Simulation summary

Within r²SCAN on r²SCAN+rVV10 geometries, a C atom (in C3H9O3Si; bonded to 3 H and O; one of 3 alike) of the adsorbed product of the step O-H* + SiPh(OMe)3 → O-Si(OMe)3* + C6H6 on α-cristobalite SiO2(101) with 4.9 single silanols per nm² (coverage 0.61 per nm²) (remark: the product may have lower forms) is found to have a Bader charge of C (ground state) of 0.56 e, a Bader charge of C (with the core hole, counting its charge) of -0.55 e, an adsorbate's gain of Bader electrons with the core hole (which overstates the charge transfer) of 0.05 and a range of the initial-state C 1s shifts over the like atoms (highest less lowest) of 0.20 eV.